Calculated properties

Formula; System; Method; Remark; Ionization rate constant Kiz for Maxwellian electrons at Te = 2 eV [m³/s]; Ionization rate constant Kiz for Maxwellian electrons at Te = 3 eV [m³/s]; Ionization rate constant Kiz for Maxwellian electrons at Te = 5 eV [m³/s]; Ionization rate constant Kiz for Maxwellian electrons at Te = 10 eV [m³/s]
gaseous GeH2(PMe3); name: dihydrido(trimethylphosphine)germanium; binary-encounter-Bethe (BEB) theory on G0W0 levels//ωB97X-D3(BJ); not checked against measurements; 1.3e-15; 7.5e-15; 3.7e-14; 1.6e-13
gaseous Sn(MeCp)2; name: bis(methylcyclopentadienyl)tin; binary-encounter-Bethe (BEB) theory on G0W0 levels//ωB97X-D3(BJ); not checked against measurements; 2.1e-15; 1.3e-14; 6.4e-14; 2.9e-13
gaseous GaMe(nBu); name: butyl(methyl)gallium; binary-encounter-Bethe (BEB) theory on G0W0 levels//ωB97X-D3(BJ); not checked against measurements; 9.2e-16; 5.4e-15; 2.9e-14; 1.4e-13
gaseous CoCp(CO)2; name: dicarbonyl(cyclopentadienyl)cobalt; binary-encounter-Bethe (BEB) theory on G0W0 levels//ωB97X-D3(BJ); not checked against measurements; 8e-16; 4.9e-15; 2.8e-14; 1.4e-13
gaseous As4; name: tetraarsenic; binary-encounter-Bethe (BEB) theory on G0W0 levels//ωB97X-D3(BJ); not checked against measurements; 1.5e-15; 9.1e-15; 4.5e-14; 1.8e-13
gaseous MnCp(C2H4)(CO)2; name: dicarbonyl(cyclopentadienyl)(ethylene)manganese; binary-encounter-Bethe (BEB) theory on G0W0 levels//ωB97X-D3(BJ); not checked against measurements; 1.1e-15; 6.8e-15; 3.8e-14; 1.9e-13
gaseous Ta(OH)2; name: dihydroxotantalum; binary-encounter-Bethe (BEB) theory on G0W0 levels//ωB97X-D3(BJ); "not checked against measurements; a ground state's spin is unsure"; 1.5e-15; 6.7e-15; 2.7e-14; 9.8e-14
gaseous PHBr; name: bromohydridophosphorus; binary-encounter-Bethe (BEB) theory on G0W0 levels//ωB97X-D3(BJ); not checked against measurements; 3.4e-16; 2.6e-15; 1.5e-14; 7.2e-14
gaseous CoCp(SMe2); name: (cyclopentadienyl)(dimethyl sulfide)cobalt; binary-encounter-Bethe (BEB) theory on G0W0 levels//ωB97X-D3(BJ); not checked against measurements; 2e-15; 1e-14; 4.8e-14; 2.1e-13
gaseous SeH(NMe2); name: (dimethylamido)hydridoselenium; binary-encounter-Bethe (BEB) theory on G0W0 levels//ωB97X-D3(BJ); not checked against measurements; 5.3e-16; 3.7e-15; 2.1e-14; 1e-13
gaseous MgMe(OH); name: hydroxo(methyl)magnesium; binary-encounter-Bethe (BEB) theory on G0W0 levels//ωB97X-D3(BJ); not checked against measurements; 2.8e-16; 2.2e-15; 1.3e-14; 6.5e-14
gaseous Si(CH2tBu)F3; name: trifluoro(neopentyl)silane; binary-encounter-Bethe (BEB) theory on G0W0 levels//ωB97X-D3(BJ); not checked against measurements; 1.6e-16; 1.9e-15; 1.7e-14; 1.1e-13
gaseous NF2Cl; name: chlorodifluoroamine; binary-encounter-Bethe (BEB) theory on G0W0 levels//ωB97X-D3(BJ); not checked against measurements; 4.7e-17; 5.8e-16; 5.2e-15; 3.5e-14
gaseous AlCl3(NHMe2); name: trichloro(dimethylamine)aluminium; binary-encounter-Bethe (BEB) theory on G0W0 levels//ωB97X-D3(BJ); not checked against measurements; 3.7e-16; 3.7e-15; 2.7e-14; 1.5e-13
gaseous Co(CO)2(NO)(OH2); name: aquadicarbonyl(nitrosyl)cobalt; binary-encounter-Bethe (BEB) theory on G0W0 levels//ωB97X-D3(BJ); "not checked against measurements; spin-contaminated"; 6.2e-16; 3.6e-15; 2e-14; 9.8e-14
gaseous La(tBu)Cl2; name: (tert-butyl)dichlorolanthanum; binary-encounter-Bethe (BEB) theory on G0W0 levels//ωB97X-D3(BJ); not checked against measurements; 9.9e-16; 6.9e-15; 4e-14; 1.9e-13
gaseous BMe2(acac); name: (acetylacetonato)dimethylborane; binary-encounter-Bethe (BEB) theory on Hartree-Fock orbitals with an ωB97M-V threshold; not checked against measurements; 4e-16; 3.3e-15; 2.3e-14; 1.3e-13
gaseous Co(EtCp)H; name: (ethylcyclopentadienyl)hydridocobalt; binary-encounter-Bethe (BEB) theory on G0W0 levels//ωB97X-D3(BJ); not checked against measurements; 7.1e-16; 4.9e-15; 2.9e-14; 1.4e-13
gaseous Sn(iPr); name: isopropyltin; binary-encounter-Bethe (BEB) theory on G0W0 levels//ωB97X-D3(BJ); not checked against measurements; 1.6e-15; 7.7e-15; 3.3e-14; 1.3e-13
gaseous SiH(NEt2); name: (diethylamido)hydridosilicon; binary-encounter-Bethe (BEB) theory on G0W0 levels//ωB97X-D3(BJ); not checked against measurements; 7.2e-16; 4.9e-15; 2.8e-14; 1.4e-13
gaseous IrCp(vtms)(CO); name: carbonyl(cyclopentadienyl)(vinyltrimethylsilane)iridium; binary-encounter-Bethe (BEB) theory on Hartree-Fock orbitals with an ωB97M-V threshold; not checked against measurements; 1.2e-15; 7.9e-15; 4.7e-14; 2.4e-13
gaseous HfF2(NH2); name: amidodifluorohafnium; binary-encounter-Bethe (BEB) theory on G0W0 levels//ωB97X-D3(BJ); not checked against measurements; 5.4e-16; 2.9e-15; 1.5e-14; 6.7e-14
gaseous NbMe4; name: tetramethylniobium; binary-encounter-Bethe (BEB) theory on G0W0 levels//ωB97X-D3(BJ); not checked against measurements; 1e-15; 6.4e-15; 3.4e-14; 1.6e-13
gaseous PtO2; name: platinum dioxide; binary-encounter-Bethe (BEB) theory on G0W0 levels//ωB97X-D3(BJ); not checked against measurements; 9e-17; 9.8e-16; 7.9e-15; 4.7e-14
gaseous SiMe3(OCH2CF3); name: trimethyl(2,2,2-trifluoroethoxy)silane; binary-encounter-Bethe (BEB) theory on G0W0 levels//ωB97X-D3(BJ); not checked against measurements; 2.3e-16; 2.4e-15; 2e-14; 1.2e-13
gaseous Al(PH3); name: (phosphine)aluminium; binary-encounter-Bethe (BEB) theory on G0W0 levels//ωB97X-D3(BJ); not checked against measurements; 3e-15; 1.1e-14; 3.9e-14; 1.2e-13
gaseous Si(NCO)2; name: bis(isocyanato)silicon; binary-encounter-Bethe (BEB) theory on G0W0 levels//ωB97X-D3(BJ); not checked against measurements; 2.2e-16; 1.9e-15; 1.3e-14; 7.4e-14
gaseous NiCl2(NHMe2); name: dichloro(dimethylamine)nickel; binary-encounter-Bethe (BEB) theory on G0W0 levels//ωB97X-D3(BJ); not checked against measurements; 3.7e-16; 3.2e-15; 2.2e-14; 1.2e-13
gaseous Mo(NtBu)(OH)2; name: (tert-butylimido)dihydroxomolybdenum; binary-encounter-Bethe (BEB) theory on G0W0 levels//ωB97X-D3(BJ); "not checked against measurements; a ground state's spin is unsure"; 1.2e-15; 7e-15; 3.7e-14; 1.7e-13
gaseous Se(OH)(OtBu); name: (tert-butoxo)(hydroxo)selenium; binary-encounter-Bethe (BEB) theory on G0W0 levels//ωB97X-D3(BJ); not checked against measurements; 5.2e-16; 3.9e-15; 2.5e-14; 1.3e-13
gaseous Nb(tBu)Cl4; name: (tert-butyl)tetrachloroniobium; binary-encounter-Bethe (BEB) theory on G0W0 levels//ωB97X-D3(BJ); not checked against measurements; 5.9e-16; 5.6e-15; 4e-14; 2.1e-13
gaseous Si(NMe2); name: (dimethylamido)silicon; binary-encounter-Bethe (BEB) theory on G0W0 levels//ωB97X-D3(BJ); not checked against measurements; 1.2e-15; 5.7e-15; 2.6e-14; 1e-13